According to r2SCAN meta-GGA, CaZn2Ga2 (I4/mmm) has a 3d orbital population per Zn atom (occupied states) of 9.9, a DOS-weighted average of E − E_F over occupied Zn 3d states of -7.58 eV, a 4s orbital population per Ga atom (occupied states) of 1.4, a DOS-weighted average of E − E_F over occupied Ga 4s states of -6.20 eV, a 4p orbital population per Ga atom (occupied states) of 2.8 and a DOS-weighted average of E − E_F over occupied Ga 4p states of -3.10 eV.
According to r2SCAN meta-GGA, LaPd6P4 (P-6m2) has a CIELAB lightness L* of 71, a CIELAB a* of 1, a CIELAB b* (+ yellow, − blue) of 5 and a chroma C* of 6.
At the r2SCAN meta-GGA level, monoclinic Ca2ThPuN4 (calcium thorium plutonium nitride) (P2/m) shows a calculated bandgap of 0.81 eV.
At the r²SCAN+rVV10 level, monoclinic Ba2InOSb (P2_1/m) shows a mean net atomic charge of Ba from Bader analysis of 1.36 e, a mean net atomic charge of In from Bader analysis of 0.09 e, a mean net atomic charge of Sb from Bader analysis of -1.42 e and a mean net atomic charge of O from Bader analysis of -1.39 e.